First-principles data

Crystal & Symmetry & Functional & Volume-normalised absorption cross-section of a small spherical particle in water over 400–700 nm [μm²/μm³] & Volume-normalised absorption cross-section of a small spherical particle in water over 700–1350 nm [μm²/μm³] \\
\hline
Ti2TaZn & P4/mmm, tetragonal & DFT (r2SCAN) & 14 & 6.2 \\
Ru2RhPt6 & C2/m, monoclinic & DFT (r2SCAN) & 8.6 & 1.4 \\